[RPBE//r2SCAN+rVV10] α-cristobalite SiO2(101) terminated by 4.9 non-geminal single silanol groups per nm², reaction O-H* + SiPh(OMe)3 → O-SiPh(OMe)2* + MeOH (first ligand exchange), cell cross-section 1.63 nm² parallel to the surface (remark: r2SCAN+rVV10 missed its lab check on barriers; a higher saddle may lie on the way): activation barrier (from the adsorbed state) = 1.55 eV, transition-state energy (relative to the separated reactants) = 1.60 eV, reverse barrier (from the adsorbed products) = 1.73 eV, overall barrier (largest rise from any state to a later one, desorption included) = 1.60 eV
[rev-vdW-DF2//r2SCAN+rVV10] pristine (100) surface of TiN, reaction WF6 → WF5* + F* at a full inhibitor layer of butanethiol (bound by BuSH → C4H9S* + ½ H2; 5.6 per nm²), cell footprint 1.78 nm² (remark: not checked against measurements; an unconfirmed saddle; its electronic state is in doubt; other bonds change too; the inhibitors move aside, over an unknown barrier; the reference layer relaxed to a lower form): activation barrier (from the adsorbed state) = 2.18 eV